First-principles data

r2SCAN meta-GGA run on cubic lanthanum rhodium silicide LaRhSi (P213) finished: formation energy = -1.05 eV atom⁻¹
r2SCAN meta-GGA run on orthorhombic barium magnesium fluoride BaMgF4(001) slab (Cmcm), top layer a half-occupied layer of F, then BaMgF finished: occupied surface-state level above the bulk VBM = 0.61 eV, energy of the lowest unoccupied surface state below the CBM = 0.74 eV, average surface stress (fxx + fyy)/2 (positive in tension) = 1.2 N/m
r2SCAN meta-GGA run on cubic rubidium samarium fluoride RbSm3F10(110) slab (Fm-3m), top layer F (out of 5 F), then 2 F, 2 Sm, 4 F (out of 5 F) and Rb2Sm2F6, from the bulk band edges (remark: 4f levels left out) finished: CBM depth below vacuum = 0.36 eV
r2SCAN meta-GGA run on tetragonal samarium ruthenium germanide SmRu2Ge2(103) slab (I4/mmm), top layer Ru, then Ge finished: vacuum work function = 4.18 eV
r2SCAN meta-GGA run on rhombohedral barium yttrium manganese oxide Ba4YMn3O12(10-11) slab (R-3m), top layer a half-occupied layer of Y, then Ba finished: surface relaxation Δz of the outer Y atoms (relative to the slab center, outward positive) = -0.15 Å
r2SCAN meta-GGA run on hexagonal intermetallic Y5In3(10-10) slab (P63/mcm), top layer YIn, then Y and, on the other side, top layer Y, then Y and In finished: average surface energy of the two slab faces = 1.09 J/m^2, mean direction-averaged surface stress (tensile positive) = 0.4 N/m
HSE06 hybrid DFT run on orthorhombic Sc2Mo3O12, substitutional Cl on the O site, Wyckoff 8d, x = 0.17, y = 0.36, z = 0.2 finished: (+/0) defect level above the top of the valence band = 3.85 eV, (+/0) defect level below the bottom of the conduction band = 1.29 eV
r2SCAN meta-GGA run on MgSO4 (Cmcm), (112) surface, ending in O over O and O finished: surface energy σ = 0.53 J/m^2
r2SCAN meta-GGA run on Hf0.25Cr0.75N (Fm-3m), random alloy finished: average volume per atom = 9.8 Å^3/atom
r2SCAN with HSE06 band edges run on monoclinic strontium yttrium fluoride SrYF5 (C2/c), substitutional S on the F site, at (0, 0.88, 0.25), Wyckoff 4e, for the growth condition that minimizes the defect's E_f (remark: further charges may be stable) finished: E_form (EF at midgap) = 2.81 eV
r2SCAN with HSE06 band edges run on Bi4Ge3O12 (I-43d), Ge on Bi's site finished: zero-phonon energy for electron capture at a centre of charge 0 = 2.79 eV, structural relaxation energy after a defect of charge 0 captures an electron = 1.17 eV, mean energy of the phonons coupled to electron capture by a center of charge 0 = 62 meV, Huang–Rhys factor S (lower bound, electron capture, q = 0) = 19.1, classical barrier height Eb for radiationless electron capture at defect charge 0 = 0.56 eV, Eem (radiative e⁻ capture, initial charge 0) = 1.62 eV
r2SCAN+rVV10 run on tetragonal ordered Cd0.5Zn0.5Se(001) slab (P-4m2), top layer a half-occupied layer of Cd, then Se finished: surface energy σ = 0.68 J/m^2
r2SCAN+U run on trigonal iron scandium fluoride Fe2ScF9(01-11) slab (P-3m1), top layer a half-occupied layer of F, then Fe2ScF6 finished: surface energy σ = 0.68 J/m^2
r2SCAN+U run on O3-KCrO2(10-11) slab, top layer a half-occupied layer of K, then O, from the bulk band edges (remark: The ionisation energy lies outside the usual range, so it may be wrong) finished: CBM depth below vacuum = -1.58 eV
r2SCAN meta-GGA run on monoclinic intermetallic CeCoAl(100) slab (C2/m), top layer Al, then Ce finished: vacuum work function = 3.74 eV
r2SCAN+rVV10 run on orthorhombic TiGeSe4 (Cmc21) finished: formation energy = -0.75 eV atom⁻¹
r2SCAN+rVV10 run on orthorhombic BaSrMgAsP(100) slab (Cmc21), top layer BaSrMgAsP, then BaSrMgAsP, from the bulk band edges finished: CBM depth below vacuum = 2.56 eV
r2SCAN meta-GGA run on tetragonal europium rhodium arsenide EuRh2As2 (I4/mmm) finished: formation energy = -0.92 eV atom⁻¹
r2SCAN+rVV10 run on Ge4SeS3 (P-1), (-112) surface, ending in 2 S over Se finished: surface relaxation Δz of the outer S atoms (relative to the slab center, outward positive) = -0.07 Å
r2SCAN meta-GGA run on ilmenite-type MgSnO3(01-12) slab, top layer 2 O, then MgSn, from the bulk band edges finished: IP = 6.95 eV
r2SCAN with HSE06 band edges run on orthorhombic barium gallium fluoride BaGaF5 (P212121), substitutional Si on the Ga site (remark: further charges may be stable) finished: number of unpaired spins in charge state +1 = 0.00, number of unpaired spins in charge state 0 = 1
r2SCAN meta-GGA run on Sr3AlN3 (P21/c), (100) surface, ending in 2 Sr over N, from the bulk band edges (remark: The ionisation energy lies outside the usual range, so it may be wrong) finished: IP = 1.79 eV
HSE06 hybrid DFT run on orthorhombic Ca3AsN (Pnma), substitutional vanadium on the Ca site, on the 4c site with fractional coordinates (0.01, 0.25, 0.04) finished: (2+/+) defect level above the top of the valence band = 0.67 eV, (2+/+) defect level below the bottom of the conduction band = 1.03 eV, (+/0) defect level above the top of the valence band = 1.24 eV, (+/0) defect level below the bottom of the conduction band = 0.46 eV
HSE06 hybrid DFT run on rutile SnO2, Sn-vacancy-assisted migration of Sn-site Sr, charge state -6 (remark: The guest and the vacancy have formal charges of one sign, so they may repel, and be kept together only by the definition) finished: migration energy (Em) for three-dimensional transport = 2.47 eV
r2SCAN with HSE06 band edges run on wurtzite AlN, interstitial Pt atom (remark: further charges may be stable) finished: (4+/3+) defect level above the top of the valence band = 0.55 eV, (4+/3+) defect level below the bottom of the conduction band = 5.05 eV, (3+/2+) defect level above the top of the valence band = 1.36 eV, (3+/2+) defect level below the bottom of the conduction band = 4.24 eV, (2+/+) defect level above the top of the valence band = 1.46 eV, (2+/+) defect level below the bottom of the conduction band = 4.13 eV
r2SCAN meta-GGA run on delafossite LuAgO2(01-12) slab, top layer O, then LuAg finished: surface relaxation Δz of the outer O atoms (relative to the slab center, outward positive) = -0.14 Å
r2SCAN meta-GGA run on lacunar spinel GaNb4S8, neutral Ga vacancy, Ga-rich chemical potentials finished: formation energy = 1.89 eV
r2SCAN meta-GGA run on orthorhombic yttrium chromium sulfide Y2CrS4(010) slab (Pca21), top layer S (out of YCrS3), then YCrS2 (out of YCrS3) and Y finished: surface relaxation Δz of the outer S atoms (relative to the slab center, outward positive) = -0.54 Å
r2SCAN+rVV10 with HSE06 band edges run on Sn(IO3)4 (P-1), Sb on Sn's site finished: zero-phonon line for hole capture in charge state -1 = 2.82 eV, relaxation energy for hole capture in charge state -1 = 0.96 eV, mean phonon energy ħω for hole capture at q = -1 = 63 meV, lower bound on the Huang–Rhys factor S for hole capture in charge state -1 = 15.1, classical barrier ΔEb for non-radiative hole capture in the -1 charge state = 0.89 eV, PL peak position for radiative hole capture by the -1 charge state = 1.86 eV
HSE06 hybrid DFT run on orthorhombic barium antimonide Ba3Sb4(101) slab (Fdd2), top layer Sb, then Sb and Ba, from the bulk band edges finished: CBM depth below vacuum = 3.05 eV
r2SCAN+rVV10 run on Ba3Al2P4 (Pnma), (011) surface, ending in Ba over P finished: surface energy σ = 0.82 J/m^2
r2SCAN with HSE06 band edges run on monoclinic Zn2MoO4(TeO3) (P21), interstitial H atom, under the most favorable growth conditions for the defect finished: formation energy at the VBM for charge state +1 = -2.25 eV, formation energy at the VBM for charge state 0 = 1.23 eV, formation energy at the VBM for charge state -1 = 5.44 eV